{"formula": "AlRu2O4", "sg": "Fd-3m, cubic", "case": "with the lattice vectors of Fe2AlO4", "xc": "AM05", "electronic DOS in a window of about ±0.4 eV centered on the Fermi energy [states/eV per atom]": 0.525, "spin polarisation near the Fermi level [%]": -28.34, "largest local magnetic moment (spin contribution) [Bohr magnetons]": 0.487}